Within r²SCAN+rVV10, averaged at 300 K, KMnP (space group #129) is found to have a direction-averaged hole mass of 0.77 m_e.
Within r²SCAN+rVV10, wurtz-kesterite Ag2ZnSiS4 is found to have a D_calc of 4.42 g/cm3, a formation energy with respect to competing phases of -12 meV atom⁻¹ and an atomization energy per atom of 3.75 eV per atom. As measured, Ag2ZnSiS4 (Pc) has a density of 4.366 g/cm³ (monoclinic, calculated from X-ray cell).
Rb6ZnS4 (space group P63mc) was studied in HSE, where its calculated VBM–CBM gap equals 2.8 eV.
Within r²SCAN, TiPtSb (space group F-43m) is found to have a width of the photon-energy interval showing hyperbolic behaviour of 0.00 eV, a 633 nm reflectivity contrast between light polarizations of 0 points and a plasma frequency anisotropy ωp,mid/ωp,max along the principal axes of 1.
SrZn2Al2 (space group #139) was studied in linear response in r²SCAN, where its λep equals 0.34.
Br5Cl (space group #5) was studied in the Bethe-Salpeter equation (on r²SCAN's bands), where its S1 exciton binding energy (BSE) equals 0.633 eV, its energy separation from S1 to the first bright excitonic state equals 0.000 meV, its total oscillator strength per unit volume of the lowest-energy bright exciton equals 2.11 per nm³, its first bright exciton's oscillator strength in its most strongly absorbed polarisation equals 6.3 per nm³ and its ΔEST equals 379.7 meV.
Ca2AgAuSb2 (space group #26) was studied in r²SCAN, where its D_calc equals 6.94 g/cm3, its formation energy with respect to competing phases equals 8 meV atom⁻¹, its atomization energy per atom equals 3.45 eV per atom and its electronic density of states at the Fermi level N(EF) equals 0.01 per eV per atom.
Within HSE, Li3AlF6 (lithium aluminum hexafluoride) (space group #146) is found to have a calculated VBM–CBM gap of 10.9 eV.
Within G₀W₀@r²SCAN, Li2CaTeI2 (space group #139) (start: r²SCAN) is found to have a minimum direct G0W0 band gap (r2SCAN starting point) of 4.28 eV and a difference between the direct and fundamental band gaps (G0W0 from r2SCAN) of 0.02 eV.
Within r²SCAN, Ba2PbZrO6 (space group #127) is found to have a total (electronic + ionic) dielectric constant of 32.
Within r²SCAN+rVV10, Mg2B2O5 (dimagnesium diborate) (space group #2) is found to have a lowest optical phonon frequency of 125 cm⁻¹, a maximum zone-center phonon frequency with LO-TO splitting of 1576 cm⁻¹, a total bandwidth of hyperbolic dispersion of 715 cm⁻¹ and a frequency of the softest polar mode of 147 cm⁻¹.
TlTaCl6 (space group #15) was studied in r²SCAN+rVV10, where its D_calc equals 4.81 g/cm3, its formation energy with respect to competing phases equals -53 meV atom⁻¹ and its atomization energy per atom equals 3.92 eV per atom.
KCd4SbP2 (space group R-3m) was studied in r²SCAN+rVV10, where its electron effective mass for density of states calculations equals 0.11 m_e, its electron effective mass in the lightest direction equals 0.09 m_e, its electron effective mass in the heaviest direction equals 0.29 m_e, its CB to CB+1 separation ΔE at the CBM k-point equals 0.45 eV, its hole density-of-states effective mass equals 1.15 m_e and its mh* along the lightest direction equals 0.30 m_e.
RbGeBr3 (space group Pna21) was studied in at 0 K, r²SCAN, where its largest clamped electro-optic coefficient equals 24.40 pm/V, its maximum clamped electro-optic figure of merit n³r equals 181.4 pm/V and its maximum clamped electro-optic figure of merit n³r/ε (ε along the field) equals 21.00 pm/V.
Ca2CuH6 (space group #139) was studied in r²SCAN, where its maximum phonon frequency ω_max at the Gamma point (no NAC) equals 1558 cm⁻¹, its lowest optical phonon frequency equals 135 cm⁻¹ and its frequency ω for in-phase motion of hydrogen and its periodic copies equals 987 cm⁻¹.
Within r²SCAN, Tc2Ir7C (space group #156) is found to have a net magnetic moment μ of 0.0 μB/atom.